A neutral Fe-site vacancy in LaFe2Ga9 [P6/mmm] (supercell size: 24 atoms) was studied in r²SCAN, where its mean radial shift ⟨Δr⟩ of the defect's first neighbours (negative if inward) equals -0.052 Å and its max. displacement of host atoms equals 0.125 Å.
A neutral Zn-site vacancy (site 1 of 5) in HgZn5SeTe5 [Cm] (supercell size: 36 atoms) was studied in r²SCAN, where its mean radial shift ⟨Δr⟩ of the defect's first neighbours (negative if inward) equals -0.157 Å and its max. displacement of host atoms equals 0.315 Å.
Neutral Mg on the P site in SrMgPd5P2 [P4/mmm] (supercell size: 36 atoms) was studied in r²SCAN, where its mean radial shift ⟨Δr⟩ of the defect's first neighbours (negative if inward) equals 0.140 Å and its max. displacement of host atoms equals 0.187 Å.
Neutral Zn on the Ti site (site 3 of 3) in Ti5Ru4Zn [P4/mmm] (supercell size: 40 atoms) was studied in r²SCAN, where its mean radial shift ⟨Δr⟩ of the defect's first neighbours (negative if inward) equals -0.018 Å and its max. displacement of host atoms equals 0.088 Å.
Neutral Si on the Co site in Cu2CoSiO5 [C2/m] (supercell size: 36 atoms) was studied in r²SCAN, where its mean radial shift ⟨Δr⟩ of the defect's first neighbours (negative if inward) equals -0.309 Å and its max. displacement of host atoms equals 0.433 Å.
A neutral Pd-site vacancy (site 3 of 3) in La2Pd4Ga3Al [P-4m2] (supercell size: 30 atoms) was studied in r²SCAN, where its mean radial shift ⟨Δr⟩ of the defect's first neighbours (negative if inward) equals -0.149 Å and its max. displacement of host atoms equals 0.243 Å.
Within r²SCAN, a neutral Y-site vacancy (next to 2 As, 1 Bi and 3 Sb) in Y6As2Sb3Bi [P-1] (supercell size: 36 atoms) is found to have a mean radial shift ⟨Δr⟩ of the defect's first neighbours (negative if inward) of -0.008 Å and a max. displacement of host atoms of 0.170 Å.
Neutral Sn on the Si site (site 2 of 4) in SnSi7Ge8 [Amm2] (supercell size: 32 atoms) was studied in r²SCAN, where its mean radial shift ⟨Δr⟩ of the defect's first neighbours (negative if inward) equals 0.153 Å and its max. displacement of host atoms equals 0.159 Å.
Within GGA-PBEsol, a neutral La-site vacancy (site 2 of 2) in La3Pt4Ge2 [C2/m] (supercell size: 27 atoms) is found to have a mean radial shift ⟨Δr⟩ of the defect's first neighbours (negative if inward) of -0.177 Å and a max. displacement of host atoms of 0.645 Å.
Within r²SCAN, neutral As on the Sb site in In4PAs2Sb [P-42m] (supercell size: 32 atoms) is found to have a mean radial shift ⟨Δr⟩ of the defect's first neighbours (negative if inward) of -0.128 Å and a max. displacement of host atoms of 0.128 Å.
A neutral S-site vacancy (5-fold site) in Sc6ZrS8 [Fm-3m] (supercell size: 30 atoms) was studied in r²SCAN, where its mean radial shift ⟨Δr⟩ of the defect's first neighbours (negative if inward) equals 0.020 Å and its max. displacement of host atoms equals 0.116 Å.
Within GGA-PBEsol, neutral Ru on the Ge site in RuCo3Ge3Si [R3] (supercell size: 32 atoms) is found to have a mean radial shift ⟨Δr⟩ of the defect's first neighbours (negative if inward) of -0.015 Å and a max. displacement of host atoms of 0.281 Å.
A neutral O vacancy in RaPtBiO6 [P312] (27-atom cell) was studied in r²SCAN, where its mean radial shift ⟨Δr⟩ of the defect's first neighbours (negative if inward) equals 0.152 Å and its max. displacement of host atoms equals 0.517 Å.
A neutral Te vacancy (next to 5 La and 1 Sr) in SrLa4Te5 [I4/mmm] (30-atom cell) was studied in r²SCAN, where its mean radial shift ⟨Δr⟩ of the defect's first neighbours (negative if inward) equals -0.029 Å and its max. displacement of host atoms equals 0.150 Å.
Neutral Sr on the In site in SrMgIn2Al [I-4m2] (supercell size: 25 atoms) was studied in r²SCAN, where its mean radial shift ⟨Δr⟩ of the defect's first neighbours (negative if inward) equals 0.382 Å and its max. displacement of host atoms equals 0.552 Å.
Neutral Ti on the Cu site (next to 4 Co, 4 Cu and 6 Ti) in Ti4CoCu3 [I4mm] (supercell size: 32 atoms) was studied in r²SCAN, where its mean radial shift ⟨Δr⟩ of the defect's first neighbours (negative if inward) equals 0.037 Å and its max. displacement of host atoms equals 0.085 Å.
Within r²SCAN, a neutral Zn vacancy (site 2 of 2) in Cd5Zn2S7 [Cm] (28-atom cell) is found to have a mean radial shift ⟨Δr⟩ of the defect's first neighbours (negative if inward) of 0.043 Å and a max. displacement of host atoms of 0.186 Å.
Within r²SCAN, neutral Pt on the Cu site (site 1 of 2) in PtCu6Zn [P4/mmm] (supercell size: 32 atoms) is found to have a mean radial shift ⟨Δr⟩ of the defect's first neighbours (negative if inward) of 0.037 Å and a max. displacement of host atoms of 0.065 Å.
A neutral Se vacancy (site 1 of 5) in HfZr4Se10 [C2/m] (30-atom cell) was studied in r²SCAN+D3(BJ), where its mean radial shift ⟨Δr⟩ of the defect's first neighbours (negative if inward) equals 0.351 Å and its max. displacement of host atoms equals 0.374 Å.
A neutral In-site vacancy in Sc3In3Al2N8 [P3m1] (supercell size: 32 atoms) was studied in r²SCAN, where its mean radial shift ⟨Δr⟩ of the defect's first neighbours (negative if inward) equals 0.159 Å and its max. displacement of host atoms equals 0.205 Å.
A neutral Fe vacancy in Fe2Hf3Si4 [C2/m] (36-atom cell) was studied in GGA-PBEsol, where its mean radial shift ⟨Δr⟩ of the defect's first neighbours (negative if inward) equals -0.149 Å and its max. displacement of host atoms equals 0.230 Å.
Neutral In on the Mg site in Mg3Rh2NiIn3 [P-62m] (supercell size: 27 atoms) was studied in r²SCAN, where its mean radial shift ⟨Δr⟩ of the defect's first neighbours (negative if inward) equals 0.015 Å and its max. displacement of host atoms equals 0.073 Å.
Within GGA-PBEsol, a neutral Cs-site vacancy in CsCl2 [P-1] (supercell size: 30 atoms) is found to have a mean radial shift ⟨Δr⟩ of the defect's first neighbours (negative if inward) of 0.220 Å and a max. displacement of host atoms of 0.565 Å.
A neutral Bi-site vacancy in ScBiO3 [R-3] (supercell size: 30 atoms) was studied in r²SCAN, where its mean radial shift ⟨Δr⟩ of the defect's first neighbours (negative if inward) equals 0.226 Å and its max. displacement of host atoms equals 0.556 Å.
A neutral Ta-on-Nb antisite (site 1 of 5) in TaNb7AsP7 [P2] (32-atom cell) was studied in r²SCAN, where its mean radial shift ⟨Δr⟩ of the defect's first neighbours (negative if inward) equals -0.004 Å and its max. displacement of host atoms equals 0.006 Å.
Within r²SCAN, a neutral Cd-site vacancy (site 2 of 3) in Cd6S5Se [P31m] (supercell size: 36 atoms) is found to have a mean radial shift ⟨Δr⟩ of the defect's first neighbours (negative if inward) of -0.073 Å and a max. displacement of host atoms of 0.138 Å.
Within r²SCAN, neutral Se on the Te site in MgCd2Se2Te [P3m1] (supercell size: 24 atoms) is found to have a mean radial shift ⟨Δr⟩ of the defect's first neighbours (negative if inward) of -0.124 Å and a max. displacement of host atoms of 0.167 Å.
Within r²SCAN, a neutral O-site vacancy (3-fold site) in BaScP2O8 [P-3m1] (supercell size: 36 atoms) is found to have a mean radial shift ⟨Δr⟩ of the defect's first neighbours (negative if inward) of 0.374 Å and a max. displacement of host atoms of 0.501 Å.
A neutral P-site vacancy in CrPd5P [P4/mmm] (supercell size: 28 atoms) was studied in r²SCAN, where its mean radial shift ⟨Δr⟩ of the defect's first neighbours (negative if inward) equals -0.010 Å and its max. displacement of host atoms equals 0.030 Å.
A neutral H-site vacancy in Ba2NH [R3m] (supercell size: 28 atoms) was studied in r²SCAN, where its mean radial shift ⟨Δr⟩ of the defect's first neighbours (negative if inward) equals 0.028 Å and its max. displacement of host atoms equals 0.039 Å.
A neutral Ge-site vacancy (site 1 of 2) in Y8Ge5Sn [I-4] (supercell size: 28 atoms) was studied in r²SCAN, where its mean radial shift ⟨Δr⟩ of the defect's first neighbours (negative if inward) equals 0.039 Å and its max. displacement of host atoms equals 0.137 Å.
Within HSE, a neutral Pb-site vacancy in BaPbHgO2Br2 [Cm] (supercell size: 28 atoms) is found to have a mean radial shift ⟨Δr⟩ of the defect's first neighbours (negative if inward) of 0.358 Å and a max. displacement of host atoms of 0.551 Å.